* CH4 on the bare GaSb(110) surface, coverage 0.63 per nm², intact: rev-vdW-DF2//r2SCAN+rVV10 (remark: the same calculation in r2SCAN+rVV10 missed its lab check) adsorption energy (negative if bound) -0.14 eV
* OH-terminated amorphous InGaZnO4 (6.9 OH nm⁻²), band of the antisymmetric N-C stretch of CH2 bonded to C and N (mixed with the rock of CH3 bonded to C; one mode per cell) at the reacting site before the step O-SiH2(NEt2)* + H2O → O-SiH2(OH)* + HNEt2 (earlier: SiH2(NEt2)2 binds at O-H and loses NEt2 as HNEt2), 1.2 nm² cell: r2SCAN+rVV10 (remark: such values missed their lab check in r2SCAN+rVV10; one small patch, and a learned potential made the glass) harmonic frequency 1180 cm-1
* single Rh-for-Si substitution 4.6 Å deep in the Si/Ti-terminated C54-TiSi2(131) slab, axes a < b < c: BEEF-vdW on rescaled rev-vdW-DF2 geometries (remark: the same calculation in rev-vdW-DF2 missed its lab check on pure metals) E_f(Rh_Si) with respect to solid Rh and Si 1.00 eV
* clean anatase TiO2 (101) slab, reaction Ti* + Hdmae(g) → Ti(dmae)* + H* (on O) (dmae = 2-dimethylaminoethoxide) at a top Ti atom (originally bonded to 5 O), 1.55 nm² cell: r2SCAN+rVV10 (remark: not checked against measurements) ΔE_uptake of the ligand -2.05 eV
* monoclinic HfO2 (space group P2_1/c, No. 14), calcium–nitrogen complex (Ca_Hf–N_O), charge 0, spin 1/2, on the O site with 3 Hf at a mean 2.08 Å, about C1 symmetry, nucleus: O with 1 N at 1.37 Å, 2 Hf at 2.15 to 2.16 Å and 1 Ca at 2.37 Å, 1.37 Å from the atom with the most spin: DD-PBE0 on HSE06 geometries a_iso(¹⁷O) -16.8 MHz, A_dip(¹⁷O) (A∥ = A_iso + 2A_dip) -32.0 MHz, electric quadrupole interaction constant eQV_zz/h of O-17 -9.97 MHz, atomic spin population (Voronoi partitioning) 0.179 electrons
* wurtzite ZnO alloyed with Na and Al at 4.17% and 4.17% of the cation sites, respectively, stress-free, one quasi-random Zn44Na2Al2O48 cell, lowest unconstrained path found for polarization reversal in 48 formula units: r2SCAN+rVV10 transition-state cell volume normalized per cation site 23.95 Å³, axial ratio c/a of the saddle-point configuration 1.611, calculated electronic band gap (at the transition state) 1.3 eV
* amorphous In-Ga-Zn oxide (In:Ga:Zn = 10:1:1), In atom (neighbours O at 2.10, 2.14, 2.14 and 2.21 Å; H at 1.80 Å; nearest metal In at 3.32 Å; 1.8 Å from the defect) at an O vacancy with one H 3.1 Å away (charge -1; as H on metal; the missing O was bonded to 4 In; the metals nearest to the vacant site are In at 1.7 Å, In at 1.9 Å, In at 2.2 Å, In at 3.1 Å and In at 3.7 Å): HSE06 ΔSCF on r2SCAN geometries (remark: not checked against measurements; a learned potential made the glass; it may ionize in a larger cell; metals trap two of the electrons, and in HSE06 such forms are almost never as stable as charge +1; without the cell's charged background, about 0.2 eV higher per unit of positive charge) In 3d core-level shift (CLS) from the mean In binding energy in the pristine film 0.17 eV
* cluster of 6 Ir atoms on the bare monoclinic ZrO2(-111) surface, unreacted with the surface: HSE06+D3(BJ)//r2SCAN+rVV10 (remark: the same calculation in r2SCAN+rVV10 missed its lab check; the program warned about an electronic state) total energy difference, heaped or upright configuration minus flat-lying configuration -0.60 eV
* cubic ordered In0.25Al0.75P (space group P-43m, No. 215), potassium substituting for aluminum, an ordered alloy: r2SCAN (remark: this charge state isn't settled) K–P nearest-neighbour bond length for charge +1 2.84 Å, potassium displacement from the lattice site in the +1 charge state 0.71 Å, K–P nearest-neighbour bond length for charge 0 2.84 Å, potassium displacement from the lattice site in the 0 charge state 0.65 Å, K–P nearest-neighbour bond length for charge -1 2.79 Å, potassium displacement from the lattice site in the -1 charge state 0.51 Å
* amorphous Ga-Zn oxide (Ga:Zn = 2:1), O atom (bonded to 3 Ga; 3.07 Å from the defect) at interstitial H (charge -1; as a hydroxyl; nearest metals Ga at 2.4 Å, Zn at 2.7 Å, Ga at 2.7 Å, Ga at 3.0 Å and Zn at 3.1 Å): LAK on r2SCAN geometries (remark: such values missed their lab check; a learned potential made the glass; metals trap two of the electrons) ¹⁷O C_Q 3.77 MHz
* cubic InAs (space group F-43m, No. 216), under a constant hydrostatic pressure of 4 GPa: r2SCAN lattice parameter along the a axis 5.988 Å; vs measured: InAs (cubic, F-43m) at ambient pressure: a = 6.058 Å
* hydroxylated α-Al2O3(0001) surface with 5.1 nm⁻² terminal and 5.1 nm⁻² bridging OH, reaction O-H* + AlCl3 → O-AlCl2* + HCl (first ligand exchange), 1.37 nm² cell: HSE06-D3(BJ)//r2SCAN+rVV10 (remark: not checked against measurements; includes a rearrangement of the surface; other bonds change too) adsorption energy E_ads of the reactant (negative = exothermic) -2.74 eV